- Cs2LiInCl4 (P4mm), selenium substitutional on chlorine (next to 1 Li), on 1 of 16 sublattice sites: PBE+D3 total spin moment ms of the cell 1 Bohr magnetons, max. atomic spin moment ms 0.781 Bohr magnetons
- Ni2AlO4 (I41/amd), chromium substitutional on nickel, on 1 of 8 sublattice sites: DFT (PBE) (remark: not the ground state) total spin moment ms of the cell 0.934 Bohr magnetons
- ordered Sc0.25Ga0.5Al0.25N (P3m1), tin substitutional on aluminum, on 1 of 4 sublattice sites: DFT (PBEsol) (remark: doubtful) total spin moment ms of the cell 0.438 Bohr magnetons, max. atomic spin moment ms 0.053 Bohr magnetons
- Cd3Zn3S4Se2 (P3m1), Al substituting for Cd (site 2 of 3), 1 in 9: PBE0 (remark: doubtful) total spin moment ms of the cell 0.000 Bohr magnetons, max. atomic spin moment ms 0.000 Bohr magnetons
- ordered AgIn0.5Ga0.5O2 (P-6m2), nitrogen substitutional on oxygen (site 2 of 4), x_N = 12.5%: DFT (PBE) total spin moment ms of the cell 0.949 Bohr magnetons, max. atomic spin moment ms 0.505 Bohr magnetons
- BaMn2Sb2 (I4/mmm), lanthanum substitutional on barium, on 1 of 5 sublattice sites: DFT (PBE) (remark: doubtful) total spin moment ms of the cell 0.338 Bohr magnetons, max. atomic spin moment ms 3.652 Bohr magnetons
- Ta2O5 (Cmmm), nitrogen substitutional on oxygen (site 3 of 3), x_N = 20%: DFT (PBEsol) total spin moment ms of the cell 1 Bohr magnetons, max. atomic spin moment ms 0.640 Bohr magnetons
- GaN, neutral native nitrogen interstitial, calculated in a cell of 36 atoms: DFT (PBE) total spin moment ms of the cell 1 Bohr magnetons, max. atomic spin moment ms 0.272 Bohr magnetons